First-principles data

compound; case; functional; remark; ¹⁷O Fermi contact term [MHz]; ¹⁷O hyperfine tensor eigenvalue closest to zero [MHz]; principal ¹⁷O hyperfine coupling constant of intermediate magnitude [MHz]; largest-magnitude principal component of the oxygen-17 hyperfine interaction [MHz]
amorphous In-Ga-Zn oxide (In:Ga:Zn = 3:1:2); "O atom (neighbours Ga at 1.82 Å (which has 4 O), Zn at 2.02 Å (4 O), In at 2.12 Å (5 O); 2.85 Å from the defect) at an O vacancy (charge +1; the missing O was bonded to 1 In, 1 Ga and 2 Zn; nearest metals Zn at 2.1 Å, Zn at 2.1 Å, In at 2.5 Å, Ga at 2.9 Å and Ga at 3.2 Å)"; r2SCAN; "not checked against measurements; a learned potential made the glass; it may ionize in a larger cell; this form is never the stable one in HSE06"; -39.0; -34.9; -35.1; -47.1
a-In–Ga–Zn–O with cation ratio In:Ga:Zn = 4:1:1; "O atom (neighbours Ga at 1.84 Å (which has 3 O), Zn at 2.00 Å (4 O), Zn at 2.03 Å (4 O), Zn at 2.20 Å (4 O); 2.6 Å from the defect) at an O vacancy (charge +1; the missing O was bonded to 1 In, 1 Ga and 2 Zn; nearest metals Ga at 1.7 Å, Zn at 2.3 Å, In at 2.4 Å, Zn at 2.5 Å and Zn at 3.3 Å)"; HSE06 on r2SCAN geometries; "not checked against measurements; a learned potential made the glass; it may ionize in a larger cell; this form is never the stable one in HSE06"; -50.3; -40.8; -41.1; -69.2
a-In–Ga–Zn–O with cation ratio In:Ga:Zn = 2:1:2; "O atom (neighbours Zn at 1.99 Å (which has 4 O), In at 2.10 Å (5 O), In at 2.17 Å (6 O), In at 2.18 Å (5 O); 2.84 Å from the defect) at an O vacancy (charge +1; the missing O was bonded to 2 In and 1 Zn; nearest metals In at 2.0 Å, In at 2.1 Å, Zn at 2.3 Å, Zn at 2.9 Å and Ga at 3.6 Å)"; r2SCAN; "not checked against measurements; a learned potential made the glass; it may ionize in a larger cell; this form is never the stable one in HSE06"; -66.0; -59.0; -59.3; -79.6
a-In–Ga–Zn–O with cation ratio In:Ga:Zn = 1:1:2; "O atom (neighbours Zn at 1.93 Å (which has 3 O), Zn at 1.97 Å (4 O), Zn at 1.98 Å (3 O), Zn at 2.07 Å (4 O); 6.03 Å from the defect) at an O vacancy holding one H (charge 0; as H on metal; the missing O was bonded to 1 In, 1 Ga and 2 Zn; nearest metals Zn at 1.9 Å, Ga at 2.0 Å, In at 2.1 Å, Zn at 2.3 Å and Zn at 3.4 Å)"; LAK on r2SCAN geometries; "not checked against measurements; a learned potential made the glass; it may ionize in a larger cell; this form is never the stable one in HSE06"; -54.8; -47.0; -47.2; -70.1
non-crystalline Ga-Zn oxide of metal composition Ga:Zn = 1:5; "O atom (neighbours Ga at 1.89 Å (which has 4 O), Zn at 1.98 Å (4 O), Zn at 2.03 Å (4 O), Zn at 2.10 Å (3 O); 3.37 Å from the defect) at an O vacancy (charge +1; the missing O was bonded to 4 Zn; nearest metals Zn at 1.8 Å, Zn at 2.3 Å, Zn at 2.5 Å, Zn at 2.7 Å and Zn at 3.1 Å)"; HSE06 on r2SCAN geometries; "not checked against measurements; a learned potential made the glass; it may ionize in a larger cell; this form is never the stable one in HSE06"; -92.0; -87.0; -87.0; -103
amorphous In-Ga oxide (In:Ga = 1:5); "O atom (neighbours Ga at 1.88 Å (which has 4 O), Ga at 2.00 Å (4 O), Ga at 2.01 Å (4 O); 1.76 Å from the defect) at an O vacancy holding one H (charge 0; as H on metal; the missing O was bonded to 3 Ga; nearest metals Ga at 1.7 Å, Ga at 1.9 Å, Ga at 2.2 Å, In at 3.1 Å and Ga at 3.4 Å)"; r2SCAN; "not checked against measurements; a learned potential made the glass; this form is never the stable one in HSE06"; -105; -92.0; -92.0; -131
non-crystalline In-Ga oxide of metal composition In:Ga = 1:2; "O atom (neighbours Ga at 1.84 Å (which has 3 O), Ga at 1.89 Å (5 O), Ga at 1.90 Å (4 O); 2.74 Å from the defect) at an O vacancy (charge +1; the missing O was bonded to 2 In and 2 Ga; nearest metals Ga at 1.8 Å, In at 2.1 Å, In at 2.2 Å, Ga at 2.5 Å and Ga at 3.8 Å)"; LAK on r2SCAN geometries; "not checked against measurements; a learned potential made the glass; this form is never the stable one in HSE06"; -60.2; -49.1; -49.4; -82.2
a-In–Ga–Zn–O with cation ratio In:Ga:Zn = 2:1:3; "O atom (neighbours Ga at 1.81 Å (which has 3 O), In at 2.12 Å (6 O), Ga at 2.12 Å (5 O); 5.46 Å from the defect) at an O vacancy holding one H (charge 0; as H on metal; the missing O was bonded to 1 In and 3 Zn; nearest metals Zn at 1.9 Å, Zn at 2.2 Å, In at 2.2 Å, Zn at 2.4 Å and Zn at 3.2 Å)"; HSE06 on r2SCAN geometries; "not checked against measurements; a learned potential made the glass; it may ionize in a larger cell; this form is never the stable one in HSE06"; -41.0; -27.8; -28.8; -66.4
a-InGaZnO₄ model prepared by cooling at 270 K/ps; "O atom (neighbours Ga at 1.90 Å (which has 3 O), Zn at 1.97 Å (5 O), Ga at 2.02 Å (4 O), In at 2.19 Å (6 O); 3.03 Å from the defect) at an O vacancy (charge +1; the missing O was bonded to 2 In and 1 Ga; nearest metals Ga at 1.8 Å, In at 2.0 Å, In at 2.5 Å, Ga at 3.5 Å and In at 3.5 Å)"; HSE06 on r2SCAN geometries; "not checked against measurements; a learned potential made the glass; this form is never the stable one in HSE06"; -50.9; -42.0; -42.4; -68.3
amorphous In-Ga-Zn oxide (In:Ga:Zn = 5:1:3); "O atom (neighbours Ga at 1.85 Å (which has 5 O), In at 2.12 Å (5 O), In at 2.12 Å (4 O); 3.27 Å from the defect) at an O vacancy (charge +1; the missing O was bonded to 3 In and 1 Zn; nearest metals In at 1.9 Å, In at 2.1 Å, In at 2.7 Å, Zn at 2.7 Å and In at 3.6 Å)"; HSE06 on r2SCAN geometries; "not checked against measurements; a learned potential made the glass; it may ionize in a larger cell; this form is never the stable one in HSE06"; -38.1; -27.7; -27.8; -58.7
a-In–Ga–Zn–O with cation ratio In:Ga:Zn = 3:1:1; "O atom (neighbours Ga at 1.85 Å (which has 3 O), In at 2.26 Å (6 O), In at 2.35 Å (6 O), In at 2.51 Å (7 O); 3.23 Å from the defect) at an O vacancy (charge +1; the missing O was bonded to 3 In and 1 Ga; nearest metals In at 1.9 Å, Ga at 2.0 Å, In at 2.7 Å, In at 2.7 Å and In at 3.6 Å)"; LAK on r2SCAN geometries; "not checked against measurements; a learned potential made the glass; this form is never the stable one in HSE06"; -26.3; -17.8; -18.4; -42.7
a-In–Ga–Zn–O with cation ratio In:Ga:Zn = 5:1:6; "O atom (neighbours Zn at 1.95 Å (which has 4 O), Zn at 2.06 Å (4 O), In at 2.14 Å (4 O), In at 2.24 Å (6 O); 2.94 Å from the defect) at an O vacancy (charge +1; the missing O was bonded to 2 In and 1 Ga; nearest metals Ga at 1.6 Å, In at 2.0 Å, Zn at 3.2 Å, Zn at 3.3 Å and In at 3.3 Å)"; r2SCAN; "not checked against measurements; a learned potential made the glass; this form is never the stable one in HSE06"; -21.7; -10.4; -10.5; -44.1
a-In–Ga–Zn–O with cation ratio In:Ga:Zn = 3:2:1; "O atom (neighbours Ga at 1.84 Å (which has 4 O), Ga at 1.88 Å (4 O), Zn at 2.02 Å (5 O); H at 2.22 Å; 2.22 Å from the defect) at interstitial H (charge 0; as H on metal; nearest metals Zn at 1.7 Å, Zn at 2.3 Å, Ga at 2.9 Å, Ga at 3.2 Å and Ga at 3.3 Å)"; LAK on r2SCAN geometries; "a learned potential made the glass; the structure isn't a minimum in HSE06; this form is never the stable one in HSE06"; -48.4; -30.5; -30.8; -84.1
a-In–Ga–Zn–O with cation ratio In:Ga:Zn = 1:3:6; "O atom (neighbours Ga at 1.89 Å (which has 5 O), Ga at 1.90 Å (3 O), In at 2.16 Å (6 O), Zn at 2.32 Å (5 O); 3.0 Å from the defect) at an O vacancy holding one H (charge 0; as H on metal; the missing O was bonded to 1 Ga and 2 Zn; nearest metals Ga at 1.7 Å, Zn at 1.8 Å, Zn at 2.2 Å, Zn at 2.6 Å and Ga at 3.2 Å)"; LAK on r2SCAN geometries; "not checked against measurements; a learned potential made the glass; this form is never the stable one in HSE06"; -40.5; -33.8; -34.0; -53.8
non-crystalline In-Ga oxide of metal composition In:Ga = 1:1; "O atom (neighbours Ga at 1.95 Å (which has 5 O), Ga at 1.96 Å (5 O), In at 2.11 Å (5 O); H at 2.26 Å; 2.26 Å from the defect) at interstitial H (charge 0; as H on metal; nearest metals In at 1.9 Å, Ga at 2.3 Å, In at 2.5 Å, Ga at 2.9 Å and In at 3.1 Å)"; r2SCAN; "a learned potential made the glass; the structure isn't a minimum in HSE06; this form is never the stable one in HSE06"; -53.0; -18.0; -19.0; -121
amorphous In-Ga-Zn oxide (In:Ga:Zn = 10:1:1); "O atom (neighbours In at 2.15 Å (which has 5 O), In at 2.16 Å (6 O), In at 2.19 Å (4 O), In at 2.34 Å (6 O); 3.18 Å from the defect) at an O vacancy (charge +1; the missing O was bonded to 4 In; nearest metals In at 2.2 Å, In at 2.2 Å, In at 2.3 Å, In at 2.3 Å and In at 3.4 Å)"; r2SCAN; "not checked against measurements; a learned potential made the glass; it may ionize in a larger cell; this form is never the stable one in HSE06"; -44.8; -37.2; -37.6; -59.7
a-In–Ga–Zn–O with cation ratio In:Ga:Zn = 1:1:4; "O atom (neighbours Ga at 1.93 Å (which has 3 O), Ga at 1.93 Å (4 O), Zn at 2.00 Å (5 O), Zn at 2.12 Å (4 O); 2.09 Å from the defect) at an O vacancy (charge +1; the missing O was bonded to 2 Ga and 1 Zn; nearest metals Ga at 1.6 Å, Zn at 1.8 Å, Ga at 2.0 Å, Ga at 3.3 Å and Ga at 3.4 Å)"; r2SCAN; "not checked against measurements; a learned potential made the glass; it may ionize in a larger cell; this form is never the stable one in HSE06"; -69.7; -63.4; -63.5; -82.2
Ga₂O₃ in the amorphous phase; "O atom (neighbours Ga at 1.82 Å (which has 4 O), Ga at 1.85 Å (3 O), Ga at 2.18 Å (5 O); 2.17 Å from the defect) at an O vacancy holding one H (charge 0; as H on metal; the missing O was bonded to 3 Ga; nearest metals Ga at 2.2 Å, Ga at 2.4 Å, Ga at 2.6 Å, Ga at 3.1 Å and Ga at 3.3 Å)"; r2SCAN; "not checked against measurements; a learned potential made the glass; this form is never the stable one in HSE06"; -48.4; -37.3; -38.3; -69.5
non-crystalline Ga-Zn oxide of metal composition Ga:Zn = 1:2; "O atom (neighbours Ga at 1.87 Å (which has 4 O), Ga at 1.89 Å (4 O), Zn at 2.01 Å (3 O); 2.61 Å from the defect) at an O vacancy (charge +1; the missing O was bonded to 4 Zn; nearest metals Zn at 1.8 Å, Zn at 2.4 Å, Zn at 2.5 Å, Zn at 2.5 Å and Ga at 3.2 Å)"; LAK on r2SCAN geometries; "not checked against measurements; a learned potential made the glass; this form is never the stable one in HSE06"; -77.0; -69.6; -69.8; -91.7
amorphous In-Zn oxide (In:Zn = 1:3); "O atom (neighbours Zn at 1.93 Å (which has 4 O), Zn at 2.02 Å (4 O), Zn at 2.04 Å (4 O), Zn at 2.20 Å (4 O); H at 2.30 Å; 2.3 Å from the defect) with the most spin in its sphere at an O vacancy holding two H (charge +1; as two H on metals; the missing O was bonded to 4 Zn; nearest metals Zn at 1.7 Å, Zn at 2.0 Å, Zn at 2.5 Å, Zn at 3.2 Å and Zn at 3.5 Å)"; LAK on r2SCAN geometries; "a learned potential made the glass; the structure isn't a minimum in HSE06; this form is never the stable one in HSE06"; -43.0; -10.0; -11.0; -109
non-crystalline Ga-Zn oxide of metal composition Ga:Zn = 1:1; "O atom (neighbours Ga at 1.85 Å (which has 4 O), Ga at 1.86 Å (3 O), Zn at 2.00 Å (5 O); 3.38 Å from the defect) at an O vacancy (charge +1; the missing O was bonded to 2 Ga and 2 Zn; nearest metals Zn at 1.9 Å, Ga at 2.0 Å, Ga at 2.5 Å, Zn at 2.6 Å and Zn at 3.1 Å)"; LAK on r2SCAN geometries; "not checked against measurements; a learned potential made the glass; this form is never the stable one in HSE06"; -30.2; -20.0; -20.2; -50.4
non-crystalline Ga-Zn oxide of metal composition Ga:Zn = 5:1; "O atom (neighbours Ga at 1.84 Å (which has 4 O), Ga at 1.85 Å (3 O), Zn at 2.08 Å (4 O); 2.9 Å from the defect) at an O vacancy (charge +1; the missing O was bonded to 2 Ga and 1 Zn; nearest metals Ga at 1.9 Å, Ga at 2.0 Å, Zn at 2.5 Å, Ga at 3.0 Å and Ga at 3.2 Å)"; r2SCAN; "not checked against measurements; a learned potential made the glass; this form is never the stable one in HSE06"; -80.0; -60.0; -60.0; -120
a-In–Ga–Zn–O with cation ratio In:Ga:Zn = 1:3:2; "O atom (neighbours Ga at 1.84 Å (which has 4 O), In at 2.10 Å (5 O), Zn at 2.13 Å (4 O); 2.56 Å from the defect) at interstitial H (charge 0; as H on metal; nearest metals Zn at 1.9 Å, Zn at 2.5 Å, Ga at 2.5 Å, Zn at 2.7 Å and Ga at 3.0 Å)"; HSE06 on r2SCAN geometries; "a learned potential made the glass; the structure isn't a minimum in HSE06; this form is never the stable one in HSE06"; -27.5; -16.1; -16.2; -50.4
a-In–Ga–Zn–O with cation ratio In:Ga:Zn = 1:4:1; "O atom (neighbours Ga at 1.84 Å (which has 3 O), Ga at 1.85 Å (4 O), Zn at 1.98 Å (4 O); 3.17 Å from the defect) at an O vacancy (charge +1; the missing O was bonded to 2 Ga and 1 Zn; nearest metals Zn at 1.8 Å, Ga at 1.8 Å, Ga at 2.3 Å, Zn at 3.5 Å and In at 3.6 Å)"; LAK on r2SCAN geometries; "not checked against measurements; a learned potential made the glass; this form is never the stable one in HSE06"; -48.7; -33.5; -33.9; -78.6
a-In–Ga–Zn–O with cation ratio In:Ga:Zn = 1:2:1; "O atom (neighbours Ga at 1.83 Å (which has 3 O), Zn at 1.99 Å (4 O), In at 2.12 Å (5 O); 2.9 Å from the defect) at an O vacancy holding one H (charge 0; as H on metal; the missing O was bonded to 1 In, 2 Ga and 1 Zn; nearest metals Ga at 1.7 Å, In at 1.8 Å, Ga at 2.1 Å, Zn at 2.6 Å and Zn at 3.6 Å)"; r2SCAN; "not checked against measurements; a learned potential made the glass; this form is never the stable one in HSE06"; -37.5; -25.9; -26.4; -60.3
amorphous In-Zn oxide (In:Zn = 1:1); "O atom (neighbours Zn at 1.95 Å (which has 4 O), In at 2.09 Å (5 O), In at 2.11 Å (5 O); 2.64 Å from the defect) at an O vacancy (charge +1; the missing O was bonded to 2 In and 1 Zn; nearest metals In at 1.9 Å, In at 2.0 Å, Zn at 2.1 Å, Zn at 3.4 Å and Zn at 3.4 Å)"; LAK on r2SCAN geometries; "not checked against measurements; a learned potential made the glass; it may ionize in a larger cell; this form is never the stable one in HSE06"; -52.0; -45.2; -45.8; -65.0
amorphous In-Ga oxide (In:Ga = 2:1); "O atom (neighbours In at 2.08 Å (which has 4 O), In at 2.09 Å (6 O), Ga at 2.21 Å (6 O), In at 2.60 Å (7 O); 3.53 Å from the defect) at an O vacancy (charge +1; the missing O was bonded to 2 In and 2 Ga; nearest metals In at 1.8 Å, Ga at 2.0 Å, In at 2.3 Å, Ga at 2.8 Å and Ga at 3.4 Å)"; HSE06 on r2SCAN geometries; "not checked against measurements; a learned potential made the glass; it may ionize in a larger cell; this form is never the stable one in HSE06"; -19.0; -10.5; -10.8; -35.9
amorphous Ga-Zn oxide (Ga:Zn = 2:1); "O atom (neighbours Ga at 1.89 Å (which has 4 O), Ga at 1.91 Å (4 O), Ga at 1.96 Å (4 O); 1.65 Å from the defect) at an O vacancy (charge +1; the missing O was bonded to 3 Ga; nearest metals Ga at 1.6 Å, Ga at 1.8 Å, Ga at 1.9 Å, Ga at 3.3 Å and Zn at 3.5 Å)"; r2SCAN; "not checked against measurements; a learned potential made the glass; it may ionize in a larger cell; this form is never the stable one in HSE06"; -145; -135; -136; -163
amorphous In-Zn oxide (In:Zn = 1:5); "O atom (neighbours Zn at 1.99 Å (which has 3 O), Zn at 2.03 Å (4 O), Zn at 2.06 Å (4 O), In at 2.24 Å (6 O); 2.49 Å from the defect) with the most spin in its sphere at interstitial H (charge 0; as H on metal; nearest metals Zn at 1.7 Å, Zn at 1.7 Å, In at 2.8 Å, Zn at 3.0 Å and In at 3.0 Å)"; LAK on r2SCAN geometries; "a learned potential made the glass; the structure isn't a minimum in HSE06; this form is never the stable one in HSE06"; -28.0; 0.0; 1.0; -86.0
amorphous In-Zn oxide (In:Zn = 1:2); "O atom (neighbours In at 2.08 Å (which has 5 O), In at 2.17 Å (4 O), In at 2.19 Å (5 O); 2.56 Å from the defect) at an O vacancy (charge +1; the missing O was bonded to 2 In and 2 Zn; nearest metals In at 1.7 Å, Zn at 2.2 Å, Zn at 2.5 Å, In at 2.6 Å and Zn at 2.9 Å)"; LAK on r2SCAN geometries; "not checked against measurements; a learned potential made the glass; it may ionize in a larger cell; this form is never the stable one in HSE06"; -54.9; -43.6; -43.8; -77.3
a-In–Ga–Zn–O with cation ratio In:Ga:Zn = 2:3:1; "O atom (neighbours In at 2.11 Å (which has 5 O), Ga at 2.14 Å (5 O), In at 2.20 Å (6 O), In at 2.36 Å (4 O); 3.3 Å from the defect) at an O vacancy holding one H (charge 0; as H on metal; the missing O was bonded to 1 In and 2 Ga; nearest metals In at 1.8 Å, Ga at 1.9 Å, Ga at 2.4 Å, Zn at 2.8 Å and In at 3.0 Å)"; LAK on r2SCAN geometries; "not checked against measurements; a learned potential made the glass; this form is never the stable one in HSE06"; -73.2; -60.8; -61.3; -97.5
a-In–Ga–Zn–O with cation ratio In:Ga:Zn = 4:2:3; "O atom (neighbours In at 2.12 Å (which has 5 O), In at 2.16 Å (4 O), In at 2.22 Å (6 O), In at 2.47 Å (6 O); 2.79 Å from the defect) at an O vacancy (charge +1; the missing O was bonded to 3 In and 1 Zn; nearest metals Zn at 2.0 Å, In at 2.1 Å, In at 2.6 Å, In at 3.1 Å and Zn at 3.6 Å)"; r2SCAN; "not checked against measurements; a learned potential made the glass; it may ionize in a larger cell; this form is never the stable one in HSE06"; -110; -98.0; -99.0; -135